Computed values

According to PBE0-D3(BJ)//ωB97X-D3(BJ), the gas-phase dissociative ionization e⁻ + AuCl(CNMe) → Au(CNMe) + Cl⁺ + 2 e⁻ (CNMe: methyl isocyanide) (remark: not checked against measurements) has a thermochemical threshold energy at 0 K of 17.77 eV.